Crystal  Symmetry  Functional  ⟨d⟩ from the Hf site to its 13 NNs [Å]
HfPtNi2Si4  Pm  GGA-PBEsol  2.927